Simulation summary

* RbV(HPO3)2 in Cmc21: r2SCAN+U V local moment 1.57 μ_B
* CsNdTa2O7 in P4/mmm: HSE (remark: 4f levels left out) computed minimum direct energy gap 3.97 eV, computed E_g^SOC 3.62 eV, computed direct band gap with SOC 3.88 eV [measured: CsNdTa2O7 (phase not stated): band gap = 4.4 eV (powder)]
* IrInGe in P4/nmm: r²SCAN nearest-neighbour bond length d(Ir–Ge) 2.50 angstrom, nearest-neighbour bond length d(Ir–In) 2.82 angstrom
* C13H14Co in Pc: r2SCAN+rVV10 pressure derivative of the band gap -14.0 meV/GPa, computed band-gap deformation potential dE_g/d ln V 0.18 eV, computed change in the smallest direct energy gap per unit volumetric strain 0.18 eV, B 12.9 GPa
* NH4Co(HCO2)Cl2 in C2/c: r2SCAN+U+rVV10 per-atom electron population of the occupied C(2p) states 1.9, occupied C 2p band centre relative to the VBM -6.42 eV, per-atom electron population of the occupied O(2p) states 4.8, occupied O 2p band centre relative to the VBM -3.91 eV, per-atom electron population of the occupied Cl(3p) states 5.7, occupied Cl 3p band centre relative to the VBM -1.85 eV
* AuAlTe in C2/m: r2SCAN+rVV10 elastic constant C44 18.9 GPa, elastic constant C55 33.3 GPa, elastic constant C66 45.9 GPa, elastic constant C15 0.9 GPa, elastic constant C25 14.7 GPa, elastic constant C35 -3.4 GPa
* BaMg5Ge2 in Immm: r²SCAN bulk modulus B_0 44 GPa
* Na4In3NpS8 in R-3m: r²SCAN spontaneous magnetization 0.13 T
* NiGaCrO4 in Imma: r2SCAN+U average Ni Bader charge 1.32 e, average Ga Bader charge 1.93 e, average Cr Bader charge 1.88 e, average O Bader charge -1.28 e
* Cs2Pb2UTe6 in C2/m: r2SCAN+rVV10 volume 43.2 Å³/atom
* Ta3P6TeO24 in R3: r²SCAN per-atom electron population of the occupied Ta(5d) states 2.1, occupied Ta 5d band centre relative to the VBM -7.68 eV, per-atom electron population of the occupied P(3p) states 1.0, occupied P 3p band centre relative to the VBM -9.31 eV, per-atom electron population of the occupied Te(5s) states 1.7, occupied Te 5s band centre relative to the VBM -11.54 eV
* Rb3YPu2S6 in C2/m: r2SCAN+rVV10 per-atom electron population of the occupied Rb(4p) states 6.0, occupied Rb 4p band centre relative to the VBM -11.46 eV, per-atom electron population of the occupied Y(4d) states 1.7, per-atom electron population of the occupied Pu(6d) states 2.0, per-atom electron population of the occupied Pu(5f) states 5.3, occupied Pu 5f band centre relative to the VBM -0.60 eV